Computed values

According to RPBE ΔSCF on r2SCAN+rVV10 geometries, a Ru atom (in C14H17Ru; bonded to 8 C, and to 2 Al and Ru of the surface) of reacted Ru(EtCp)2 (split into C14H17Ru (on Al and Ru) and H (on Ru)) on clean RuAl(110) (θ = 1.00 nm⁻²) (remark: not checked against measurements; other products may be lower; less sure for a transition metal in a compound) has a core-level Ru 3d5/2 binding-energy shift (relative to Ru bonded to 10 C in gaseous Ru(EtCp)2, after adding the adsorbate-free surface's work function) of -0.78 eV.